DFT results

Task: estimate the PBE+U result for Cs1 F7 Mn2 Na2 (space group I4/mmm, #139).
Answer: total magnetic moment per atom 0.00 Bohr magnetons per atom

Q: What does HSE06 give for C10H24N2NiO6 (space group C2, #5) (at 3 GPa)?
A: The total magnetic moment per atom is 0.05 Bohr magnetons per atom.

Q: What does LAK give for Al1 Mn2 Pt1 (space group P4/mmm, #123) (remark: not the ground state)?
A: The total magnetic moment per atom is 1.88 Bohr magnetons per atom.

Task: estimate the HSE06 result for Ir3 Mn4 Ni1 (space group I4/mmm, #139).
Answer: total magnetic moment per atom 2.15 Bohr magnetons per atom

Q: What does LDA give for Co6 Pd2 Sb1 Sn3 (space group Pmm2, #25)?
A: The total magnetic moment per atom is 0.35 Bohr magnetons per atom.

Q: What does PBEsol give for C15 PuPt2?
A: The total magnetic moment per atom is 1.70 Bohr magnetons per atom.

Q: What does mBEEF give for C15 LaFe2 (space group Fd-3m)?
A: The total magnetic moment per atom is 1.35 Bohr magnetons per atom.

Task: estimate the MS2 result for HfVSi4C6 (space group Cm).
Answer: total magnetic moment per atom 0.08 Bohr magnetons per atom

Task: estimate the WC result for K1 Te6 U2 (space group Immm, #71).
Answer: total magnetic moment per atom 0.42 Bohr magnetons per atom

Task: estimate the r²SCAN result for Fe1 Mn1 (space group Cmmm, #65) (remark: doubtful: it relaxed to a cell whose proportions differ from the given one's by over 8%).
Answer: total magnetic moment per atom 1.15 Bohr magnetons per atom

Task: estimate the TASK result for Ge1 Ni2 O4 (space group Fd-3m, #227) (at 7.5 GPa).
Answer: total magnetic moment per atom 0.57 Bohr magnetons per atom

Q: What does TM give for Hf3 N1 V1 (space group Pm-3m, #221) (on the lattice of Hf3TaN)?
A: The total magnetic moment per atom is 0.00 Bohr magnetons per atom.

Task: estimate the HSE06 result for scheelite-type SmAsO4 (+1.6% biaxial strain in the (001) plane, other dimensions held).
Answer: total magnetic moment per atom 0.83 Bohr magnetons per atom

Task: estimate the HSE06 result for FeRh2S4 (space group P-1) (+2% uniaxial strain along [001], other dimensions held).
Answer: total magnetic moment per atom 0.00 Bohr magnetons per atom

Q: What does PBEsol give for Cu1 Ni2 Pd2 (space group Cmcm, #63)?
A: The total magnetic moment per atom is 0.35 Bohr magnetons per atom.

Task: estimate the PBEsol result for Co1 Fe3 Ni8 (space group C2/m, #12).
Answer: total magnetic moment per atom 1.24 Bohr magnetons per atom

Q: What does rVV10 give for Hf1 Se6 V1 Zr1 (space group R3, #146) (on the lattice of HfZrVS6)?
A: The total magnetic moment per atom is 0.13 Bohr magnetons per atom.

Q: What does B1WC give for C32H22CuN8O4S4 (space group P1, #1) (at 4 GPa)?
A: The total magnetic moment per atom is 0.01 Bohr magnetons per atom.

Task: estimate the WC result for Co1 Cu1 (space group P4/nmm, #129) (at 10 GPa).
Answer: total magnetic moment per atom 0.74 Bohr magnetons per atom

Q: What does r²SCAN give for B4 Co3 Fe4 Pd1 (space group Amm2, #38)?
A: The total magnetic moment per atom is 1.14 Bohr magnetons per atom.

Q: What does MN15-L give for Fe7 Sn1 (space group I4/mmm, #139) (-3% uniaxial strain along [001])?
A: The total magnetic moment per atom is 2.35 Bohr magnetons per atom.

Q: What does rVV10 give for C8H12Cl4N4O2V2 (space group P-1, #2)?
A: The total magnetic moment per atom is 0.06 Bohr magnetons per atom.

Task: estimate the HSE06 result for Ba1 Er2 Ni1 O5 (space group Immm, #71).
Answer: total magnetic moment per atom 0.89 Bohr magnetons per atom

Q: What does PBEsol+SOC give for Cr1 Mg2 N4 Zr1 (space group P2/m, #10)?
A: The total magnetic moment per atom is 0.25 Bohr magnetons per atom.